DFT results

Within DFT (PBE), MgO2 [I41/amd, tetragonal] is found to have a near-Fermi-level density of states (DOS, window half-width ≈ 0.2 eV) of 1.719 states/eV per atom and a ΔE (vs. R-3m phase) of 829.6 meV/atom.
Bi2Sb2P3I3 [Cm] was studied in DFT (PBEsol), where its near-Fermi-level density of states (DOS, window half-width ≈ 0.2 eV) equals 0.306 states/eV per atom.
AlCu [Pm-3m, cubic] (on the lattice of NiAl) was studied in DFT (PBE), where its near-Fermi-level density of states (DOS, window half-width ≈ 0.2 eV) equals 0.290 states/eV per atom, its mean carrier speed at the Fermi energy equals 8.807 10⁵ m/s, its c11 equals 171.2 GPa, its c12 equals 183.6 GPa and its c44 equals 79.84 GPa.
Within DFT-LDA, SnCu2Au [Amm2, orthorhombic] (-1% biaxial strain in the (001) plane) is found to have a near-Fermi-level density of states (DOS, window half-width ≈ 0.2 eV) of 0.284 states/eV per atom.
AlAgLi2 [Fm-3m, cubic] (on the lattice of Li2AgSn) was studied in r2SCAN meta-GGA, where its near-Fermi-level density of states (DOS, window half-width ≈ 0.2 eV) equals 0.320 states/eV per atom and its mean carrier speed at the Fermi energy equals 10.55 10⁵ m/s.
Within r2SCAN meta-GGA, Ni3Co3Fe2 [P4mm, tetragonal] is found to have a near-Fermi-level density of states (DOS, window half-width ≈ 0.2 eV) of 0.593 states/eV per atom, a spin polarisation of the electronic states near the Fermi level of -58.19 % and a maximum spin magnetic moment on a single atom of 2.979 μB.
Within PBE+D3(BJ), Ga2S2Se [P-3m1, trigonal] is found to have a near-Fermi-level density of states (DOS, window half-width ≈ 0.2 eV) of 0.426 states/eV per atom.
Cd4As2Se [P-6m2, hexagonal] was studied in DFT-LDA, where its near-Fermi-level density of states (DOS, window half-width ≈ 0.2 eV) equals 0.084 states/eV per atom.